formula; symmetry; case; method; mean separation of the defect's silicon atom from 3 neighbouring oxygen atoms [angstrom]
hafnium(IV) oxide (HfO2); Pca21, no. 29; Sc_{Hf}–Si_{Hf} complex, C1 geometry, q = -2; PBEsol at r²SCAN's lattice; 1.708
α-Al2O3; R-3c; Si on Al's site next to Si on Al's site, charge -2, C3 symmetry; RPBE at r²SCAN's lattice; 1.644